First-principles data

the ligand-exchange reaction Cu(acac)2(g) + Zn(C<sub>2</sub>H<sub>5</sub>)<sub>2</sub>(g) → Cu(C<sub>2</sub>H<sub>5</sub>)(acac)(g) + Zn(C<sub>2</sub>H<sub>5</sub>)(acac)(g) (acac: acetylacetonate) was studied in ωB97X-D3(BJ), where its d(Cu-O) for the reacting bond of reactant 1 equals 1.92 Å, its Mayer bond index for the Cu-O bond that reacts in the first reactant equals 1.16, its Cu partial charge in the first reactant (Hirshfeld scheme) equals 0.65 e, its Zn–C interatomic distance for the bond undergoing reaction in the second reactant equals 1.96 Å, its MBO of the reacting Zn–C bond in reactant 2 equals 0.97 and its Hirshfeld atomic charge q(Zn) in the second reactant equals 0.48 e. the gas-phase protolysis Cu(Me-amd) + CH3OH → Cu(CH3O) + HMe-amd (HMe-amd: N,N'-dimethylacetamidine, Me-amd: N,N'-dimethylacetamidinate) was studied in ωB97X-D3(BJ), where its new Cu–O bond length in the first product equals 1.79 Å, its Mayer bond order (MBO) of the newly formed Cu–O bond in the first product equals 0.86, its q<sub>Hirshfeld</sub>(Cu) in product 1 equals 0.42 e, its r(H–N) for the bond formed in the second product equals 1.00 Å and its Mayer bond order of the new H-N bond in the second product equals 0.97. gaseous CuO2⁻ (triplet, anion of: copper dioxide) was studied in ωB97X-D3(BJ), where its distance from central Cu to ligand O equals 1.740 Å and its O–Cu–O interatomic angle equals 180 °. Within PBE0-D3(BJ), gaseous Cu(OiPr) is found to have an interatomic distance between the central copper atom and the oxygen atom of the ligand of 1.774 Å, an IAO partial charge of the central Cu atom of 0.58 e and a Bader charge of the central Cu atom of 0.55 e.